1. hydroxylated (101) face of α-cristobalite (SiO2) bearing 4.9 Q³ silanols per nm², etch step (*O)SiF3 + H2S(g) → *OH + SiF3(SH)(g) (H2S breaking the last Si-O back bond; once the site has reacted with 2 HF), 1.63 nm² cell: transition-state theory on HSE06-D3(BJ)//r2SCAN+rVV10 with a ωB97M-V cluster correction (remark: r2SCAN+rVV10 missed its lab check on barriers) log10 of the forward rate per vacant site (s⁻¹) from the gas at a reactant partial pressure of 1 Torr and 25 °C -25.2, log10 of the forward rate per vacant site (s⁻¹) from the gas at a reactant partial pressure of 1 Torr and 250 °C -13.8, log10 of the forward rate per vacant site (s⁻¹) from the gas at a reactant partial pressure of 1 Torr and 600 °C -7.6, log₁₀[k(25 °C)/s⁻¹] for reaction from the adsorbed complex -22.5, log₁₀[k(250 °C)/s⁻¹] for reaction from the adsorbed complex -8.1, log₁₀[k(600 °C)/s⁻¹] for reaction from the adsorbed complex -0.4
2. the reaction CH2NH2* → CH2NH* + H* on Mo(111): harmonic transition-state theory on RPBE//rev-vdW-DF2 base-10 logarithm of the forward reaction rate constant in s⁻¹ at 200 °C 5.3, base-10 logarithm of the forward reaction rate constant in s⁻¹ at 300 °C 6.7, base-10 logarithm of the forward reaction rate constant in s⁻¹ at 400 °C 7.7, log10 k_b (s⁻¹ per site, unit coverages) at 300 °C 0.7
3. cubic Pt [Fm-3m], glide on (111) with slip vector 1/2[1-10]: PBEsol on r2SCAN geometries (remark: not checked against measurements) unstable stacking fault energy γ_usf with relaxation only normal to the slip plane 558 mJ/m²
4. HfO2(-111) (monoclinic, clean surface), Cl atom (bonded to 2 Hf of the surface) of reacted Si2Cl6 (split into Cl4Si2 (on Hf and O) and 2 × Cl (on Hf)), coverage 0.76 per nm²: PBEsol ΔSCF on r2SCAN+rVV10 geometries (remark: its lab check passed, but had no case like this; other products may be lower) chlorine 2p3/2 ionisation energy referred to the adsorbate-free surface's vacuum level after calibration against a single measured line 203.52 eV